DFT results

r2SCAN+rVV10 run on β-Si3N4(0001) with 6.0 NH2 and 6.0 NH per nm², reaction N-H* + B(NMe2)3 → N-B(NMe2)2* + HNMe2 (first ligand exchange), 1.50 nm² cell finished: highest occupied level of the slab (before the step, relative to vacuum) = -4.24 eV, lowest unoccupied level of the slab (before the step, relative to vacuum) = -0.54 eV, change in the cell's outward dipole (at the transition state, from the surface before the step) = -0.25 e Å
r2SCAN+rVV10 run on fluorine-terminated germanium (110) with one Ge-F bond per top-layer atom, etch step (*Ge)(*GeF)GeF2 + H2O(g) → (*Ge)GeF2(OH) + *GeHF (H2O breaking the Ge-Ge chain bond; once the site has reacted with 1 F2), 1.36 nm² surface cell (remark: its k-points omit Γ, so the gap may be too wide) finished: highest occupied level of the slab (before the step, relative to vacuum) = -7.65 eV, lowest unoccupied level of the slab (before the step, relative to vacuum) = -5.65 eV
r2SCAN+rVV10 run on α-quartz SiO₂(10-10) with 7.6 vicinal silanols per 100 Å², etch step (*O)Si(OH)3 + H2O(g) → *OH + Si(OH)4(g) (H2O breaking the last Si-O back bond, with a neighbouring group of the surface as the proton's relay; once the site has reacted with 2 H2O), 1.31 nm² surface cell finished: highest occupied level of the slab (after the step, with any gaseous product gone, relative to vacuum) = -8.55 eV, lowest unoccupied level of the slab (after the step, with any gaseous product gone, relative to vacuum) = -2.22 eV, change in the cell's outward dipole (after the step, with any gaseous product gone, from the surface before the step) = -0.43 e Å
r2SCAN+rVV10 run on Si(110), with one H on each top Si atom, etch step (*Si)Si(OH)3 + H2O2(g) → *Si(OH) + Si(OH)4(g) (H2O2 breaking the last Si-Si back bond; once the site has reacted with 2 H2O), 1.25 nm² cell (remark: its k-points omit Γ, so the gap may be too wide) finished: highest occupied level of the slab (before the step, relative to vacuum) = -5.21 eV, lowest unoccupied level of the slab (before the step, relative to vacuum) = -3.14 eV